Crystal	System	Functional	Remark	¹⁷O quadrupolar coupling constant C_Q [MHz]
amorphous InGaZnO4 of low density (4.75 g/cm³)	O atom (bonded to 3 In and 1 Ga; 3.05 Å from the defect) at interstitial H (charge -1; as a hydroxyl; nearest metals Ga at 2.4 Å, Zn at 2.5 Å, In at 2.5 Å, Zn at 3.0 Å and In at 3.0 Å)	LAK on r²SCAN geometries	such values missed their lab check; a learned potential made the glass; it may ionize in a larger cell; metals trap two of the electrons, and in HSE06 such forms are almost never as stable as charge +1	-2.88